PBEsol on r2SCAN+rVV10 geometries gives a substrate-free HfO₂ film 6 cation layers thick, cut parallel to the (1̄11) plane of the monoclinic P21/c crystal (bare, doped with 1 Nb for Hf and 1 N for O per 44 Å² cell, dopants in the outermost cation layer) (remark: the same calculation in r2SCAN+rVV10 missed its lab check) a segregation energy from the film's middle (negative if favorable) of -0.480 eV per Nb.